purple plague (AuAl2) (Fm-3m); LDA; D(E) averaged from about 0.2 eV below to about 0.2 eV above EF: 0.299 states/eV per atom; Fermi velocity averaged over the Fermi surface: 11.07 10⁵ m/s; arithmetic mean of the Voigt and Reuss shear moduli: 44.82 GPa; Young's modulus E in the Hill approximation: 120.0 GPa; elastic stiffness c11: 167.9 GPa; elastic stiffness c12: 101.9 GPa
cubic SrTiO3, under biaxial strain of +4.5% in the (001) plane; GW (G0W0@LDA); calculated band-gap energy: 3.07 eV [experiment: unstrained SrTiO3 (Pm-3m): band gap 3.2 eV (bulk)]